First-principles data

transition-state theory on rev-vdW-DF2//r2SCAN+rVV10 predicts that the reaction O-Mg(EtCp)* + O3 → O-Mg(EtCpO3)* (oxidant's insertion; following O-H* + Mg(EtCp)2 → O-Mg(EtCp)* + EtCpH; the grafted Mg is bonded to one O and one OH of the surface) on α-cristobalite SiO₂(101) terminated by 4.9 non-geminal single silanol groups per nm² (slab model with a 1.63 nm² lateral cell) (remark: not checked against measurements; one determinant describes ozone poorly) has a log10 k_ads→TS (k in s⁻¹) at 300 °C of 7.8 and a log10 k_ads→TS (k in s⁻¹) at 400 °C of 8.3.